rhombohedral Al2In3PSb4 [No. 160] by MACE-MPA-0 (machine-learned potential) => Hill shear modulus 20.63 GPa, Hill-averaged Young's modulus 54.05 GPa, c11 79.68 GPa, c12 33.04 GPa, c13 27.98 GPa, c33 89.02 GPa
monoclinic Ti2SnHfO8 [No. 3] by PET-OMat-S (machine-learned potential) => Hill shear modulus 44.94 GPa, Hill-averaged Young's modulus 124.0 GPa, Poisson's ratio (Hill) 0.379, longitudinal sound velocity vl (polycrystalline) 6.460 km/s, polycrystalline shear wave velocity 2.849 km/s, Debye temperature from elastic wave velocities 407.0 K
BaCd2P2 [P-3m1] by PBE => Hill shear modulus 32.17 GPa, Hill-averaged Young's modulus 79.81 GPa, c11 99.58 GPa, c12 27.83 GPa, c13 29.16 GPa
wurtzite SiGe by LDA => Hill shear modulus 62.16 GPa, Hill-averaged Young's modulus 150.3 GPa, c11 179.4 GPa, c12 46.50 GPa, c13 29.32 GPa